## La2Pt3AuAl4 [P-4m2]
r²SCAN results
Au quadrupolar coupling constant C_Q (absolute value): 25.6 MHz
highest nuclear quadrupole resonance frequency of gold: 12.8 MHz

## Pd2AuGa2 [P4/mbm], 197Au Mössbauer spectrum
r²SCAN results
Au quadrupole splitting: 0.08 mm/s
electric field gradient V_zz at Au: 0.78 ×10²¹ V/m²
EFG asymmetry parameter η at the Au site: 0.00